clean GaAs(110) surface after uptake of 8.9 F atoms/nm², removal of one surface atom as AsF3(g), A = 1.35 nm² per surface cell; HSE06//r2SCAN+rVV10 (remark: not checked against measurements; a rebuilt layer, which a real surface needn't reach; an upper bound); E_removal (easiest site found, any ligands from the surface) 2.96 eV